Relaxed structures from a DFT study of the reaction OMe* + H* → MeOH (ligand's removal by adsorbed hydrogen; following MeOH → OMe* + H*) on bare Pt(111)

They can include metastable forms and reference structures, such as a clean host or a free molecule. Learned potentials proposed many of the starting structures, and made any amorphous part.

A slab (CH4OPt64), relaxed in r2SCAN+rVV10 with the first 32 atoms held:
70
Lattice="11.1024 0 0 -5.5512 9.615 0 0 0 22.5" pbc="T T F"
Pt 0 1.603 6
Pt 2.776 1.603 6
Pt 5.551 1.603 6
Pt 8.327 1.603 6
Pt -1.388 4.006 6
Pt 1.388 4.006 6
Pt 4.163 4.006 6
Pt 6.939 4.006 6
Pt -2.776 6.41 6
Pt 0 6.41 6
Pt 2.776 6.41 6
Pt 5.551 6.41 6
Pt -4.163 8.814 6
Pt -1.388 8.814 6
Pt 1.388 8.814 6
Pt 4.163 8.814 6
Pt 1.388 0.801 8.266
Pt 4.163 0.801 8.266
Pt 6.939 0.801 8.266
Pt 9.715 0.801 8.266
Pt 0 3.205 8.266
Pt 2.776 3.205 8.266
Pt 5.551 3.205 8.266
Pt 8.327 3.205 8.266
Pt -1.388 5.609 8.266
Pt 1.388 5.609 8.266
Pt 4.163 5.609 8.266
Pt 6.939 5.609 8.266
Pt -2.776 8.012 8.266
Pt 0 8.012 8.266
Pt 2.776 8.012 8.266
Pt 5.551 8.012 8.266
Pt 0 0.001 10.506
Pt 2.778 0.001 10.505
Pt 5.554 0 10.499
Pt 8.323 0.001 10.5
Pt -1.387 2.405 10.507
Pt 1.388 2.408 10.505
Pt 4.161 2.417 10.512
Pt 6.936 2.417 10.533
Pt -0.001 4.814 10.497
Pt 2.779 4.815 10.517
Pt 8.311 4.803 10.546
Pt -1.385 7.212 10.498
Pt 1.399 7.207 10.514
Pt 4.161 7.209 10.518
Pt 6.929 7.21 10.512
Pt 5.558 4.804 10.56
Pt 0.005 1.606 12.795
Pt 2.767 1.599 12.792
Pt 5.534 1.581 12.776
Pt 8.34 1.586 12.778
Pt -1.36 4.018 12.78
Pt 1.365 3.999 12.789
Pt 4.134 3.969 12.819
Pt -2.757 6.442 12.78
Pt -0.001 6.421 12.79
Pt 2.737 6.44 12.838
Pt 5.578 6.462 12.82
Pt -4.159 8.83 12.792
Pt -1.389 8.82 12.793
Pt 1.383 8.819 12.791
Pt 4.165 8.845 12.79
Pt 6.965 4.004 12.889
H 4.157 5.615 13.671
O 6.957 4.049 14.855
H 6.071 2.214 15.29
H 7.858 2.218 15.279
C 6.964 2.825 15.52
H 6.97 3.047 16.595

A slab (CH4OPt64), relaxed in r2SCAN+rVV10 with the first 32 atoms held:
70
Lattice="11.1024 0 0 -5.5512 9.615 0 0 0 22.5" pbc="T T F"
Pt 0 1.603 6
Pt 2.776 1.603 6
Pt 5.551 1.603 6
Pt 8.327 1.603 6
Pt -1.388 4.006 6
Pt 1.388 4.006 6
Pt 4.163 4.006 6
Pt 6.939 4.006 6
Pt -2.776 6.41 6
Pt 0 6.41 6
Pt 2.776 6.41 6
Pt 5.551 6.41 6
Pt -4.163 8.814 6
Pt -1.388 8.814 6
Pt 1.388 8.814 6
Pt 4.163 8.814 6
Pt 1.388 0.801 8.266
Pt 4.163 0.801 8.266
Pt 6.939 0.801 8.266
Pt 9.715 0.801 8.266
Pt 0 3.205 8.266
Pt 2.776 3.205 8.266
Pt 5.551 3.205 8.266
Pt 8.327 3.205 8.266
Pt -1.388 5.609 8.266
Pt 1.388 5.609 8.266
Pt 4.163 5.609 8.266
Pt 6.939 5.609 8.266
Pt -2.776 8.012 8.266
Pt 0 8.012 8.266
Pt 2.776 8.012 8.266
Pt 5.551 8.012 8.266
Pt 0 0.028 10.505
Pt 2.781 0.017 10.505
Pt 8.324 0.037 10.519
Pt -1.39 2.434 10.531
Pt 1.385 2.429 10.507
Pt 4.164 2.424 10.511
Pt 6.943 2.423 10.524
Pt -0.018 4.815 10.521
Pt 5.553 4.829 10.5
Pt -4.152 7.239 10.495
Pt -1.386 7.211 10.5
Pt 1.384 7.21 10.498
Pt 4.149 7.245 10.492
Pt 0.001 9.614 10.478
Pt 2.812 4.804 10.576
Pt 8.288 4.801 10.601
Pt 5.542 1.555 12.717
Pt 5.551 6.551 12.734
Pt 0.031 1.644 12.797
Pt 2.772 1.649 12.783
Pt 8.337 1.622 12.845
Pt 1.375 4.064 12.808
Pt 4.124 4.117 12.845
Pt -2.752 6.522 12.807
Pt -0.001 6.458 12.804
Pt 2.752 6.503 12.802
Pt -1.388 8.848 12.792
Pt 1.396 8.847 12.788
Pt -4.158 8.888 12.8
Pt 4.167 8.876 12.796
Pt -1.342 4.078 12.885
Pt 6.93 4.155 12.851
H 8.743 2.994 13.838
O 5.51 4.111 14.444
H 5.554 2.07 14.958
C 5.527 3.078 15.416
H 4.622 3.161 16.023
H 6.418 3.203 16.036

A slab (CH4OPt64), relaxed in r2SCAN+rVV10 with the first 32 atoms held:
70
Lattice="11.1024 0 0 -5.5512 9.615 0 0 0 22.5" pbc="T T F"
Pt 0 1.602 6
Pt 2.776 1.602 6
Pt 5.551 1.602 6
Pt 8.327 1.602 6
Pt -1.388 4.006 6
Pt 1.388 4.006 6
Pt 4.163 4.006 6
Pt 6.939 4.006 6
Pt -2.776 6.41 6
Pt 0 6.41 6
Pt 2.776 6.41 6
Pt 5.551 6.41 6
Pt -4.163 8.814 6
Pt -1.388 8.814 6
Pt 1.388 8.814 6
Pt 4.163 8.814 6
Pt 1.388 0.801 8.266
Pt 4.163 0.801 8.266
Pt 6.939 0.801 8.266
Pt 9.715 0.801 8.266
Pt 0 3.205 8.266
Pt 2.776 3.205 8.266
Pt 5.551 3.205 8.266
Pt 8.327 3.205 8.266
Pt -1.388 5.609 8.266
Pt 1.388 5.609 8.266
Pt 4.163 5.609 8.266
Pt 6.939 5.609 8.266
Pt -2.776 8.012 8.266
Pt 0 8.012 8.266
Pt 2.776 8.012 8.266
Pt 5.551 8.012 8.266
Pt 8.319 0.006 10.509
Pt 1.387 2.402 10.504
Pt 4.166 2.398 10.501
Pt 9.705 2.398 10.521
Pt -0.008 4.804 10.51
Pt 2.772 4.812 10.5
Pt 5.563 4.802 10.516
Pt 8.324 4.803 10.525
Pt -1.404 7.198 10.548
Pt 1.387 7.217 10.498
Pt 4.177 7.2 10.544
Pt 6.939 7.203 10.509
Pt -2.769 9.612 10.503
Pt 0.006 9.606 10.499
Pt 5.543 9.611 10.501
Pt 6.939 2.415 10.557
Pt 5.507 1.539 12.801
Pt 0.029 1.59 12.793
Pt 2.768 1.602 12.799
Pt 6.891 3.872 12.806
Pt -1.328 4.007 12.811
Pt 1.398 3.994 12.797
Pt 4.135 3.988 12.764
Pt 0.052 6.41 12.803
Pt 2.723 6.409 12.803
Pt -2.655 6.491 12.78
Pt 5.42 6.487 12.773
Pt -4.162 8.838 12.762
Pt -1.361 8.848 12.807
Pt 1.383 8.806 12.818
Pt 4.136 8.844 12.804
Pt 8.347 1.514 12.857
H 8.422 3.143 13.677
O 6.92 5.672 14.078
C 6.916 5.723 15.509
H 6.929 6.768 15.822
H 6.014 5.228 15.871
H 7.806 5.206 15.874

A slab (CH4OPt64), relaxed in r2SCAN+rVV10 with the first 32 atoms held:
70
Lattice="11.1024 0 0 -5.5512 9.615 0 0 0 22.5" pbc="T T F"
Pt 0 1.603 6
Pt 2.776 1.603 6
Pt 5.551 1.603 6
Pt 8.327 1.603 6
Pt -1.388 4.006 6
Pt 1.388 4.006 6
Pt 4.163 4.006 6
Pt 6.939 4.006 6
Pt -2.776 6.41 6
Pt 0 6.41 6
Pt 2.776 6.41 6
Pt 5.551 6.41 6
Pt -4.163 8.814 6
Pt -1.388 8.814 6
Pt 1.388 8.814 6
Pt 4.163 8.814 6
Pt 1.388 0.801 8.266
Pt 4.163 0.801 8.266
Pt 6.939 0.801 8.266
Pt 9.715 0.801 8.266
Pt 0 3.205 8.266
Pt 2.776 3.205 8.266
Pt 5.551 3.205 8.266
Pt 8.327 3.205 8.266
Pt -1.388 5.609 8.266
Pt 1.388 5.609 8.266
Pt 4.163 5.609 8.266
Pt 6.939 5.609 8.266
Pt -2.776 8.012 8.266
Pt 0 8.012 8.266
Pt 2.776 8.012 8.266
Pt 5.551 8.012 8.266
Pt -1.379 2.399 10.508
Pt 1.397 2.4 10.505
Pt 4.17 2.41 10.51
Pt 6.944 2.416 10.544
Pt 0.008 4.808 10.498
Pt 2.787 4.808 10.518
Pt 5.563 4.801 10.548
Pt 8.319 4.797 10.544
Pt -1.376 7.205 10.498
Pt 1.408 7.2 10.516
Pt 4.169 7.201 10.517
Pt 6.937 7.202 10.51
Pt -5.543 9.609 10.505
Pt -2.765 9.609 10.503
Pt 0.011 9.608 10.498
Pt 2.779 9.608 10.498
Pt 0.027 1.587 12.793
Pt 2.789 1.583 12.79
Pt 5.554 1.56 12.778
Pt 8.359 1.561 12.784
Pt 4.164 3.948 12.814
Pt -1.336 3.999 12.784
Pt 1.387 3.983 12.789
Pt -2.737 6.428 12.778
Pt 0.019 6.404 12.794
Pt 2.758 6.42 12.839
Pt 5.602 6.439 12.813
Pt -4.14 8.812 12.789
Pt -1.368 8.802 12.794
Pt 1.402 8.801 12.794
Pt 4.183 8.827 12.789
Pt 7.007 3.967 12.889
H 4.181 5.597 13.667
O 6.915 4.021 14.85
H 8.043 2.335 15.326
H -2.165 3.881 15.332
C 7.959 3.414 15.549
H 7.74 3.537 16.617
